SiMe4 adsorbed on α-cristobalite SiO2(101) with 4.9 single silanols per nm², coverage 0.61 × 10¹⁴ cm⁻², molecular state / r2SCAN+rVV10 / shortest nonbonded distance from adsorbate C to surface H 2.43 Å / largest change in Si-C bond length on adsorption 0.011 Å
Si(100)-(2×1) with one OH and one H on each dimer (OH all on the same side of the row) and adsorbed CO, coverage 0.85 × 10¹⁴ cm⁻², molecular state / r2SCAN+rVV10 (remark: at best metastable, as a reacted form is lower in r2SCAN+rVV10) / shortest nonbonded distance from adsorbate C to surface H 2.10 Å / largest change in C-O bond length on adsorption -0.002 Å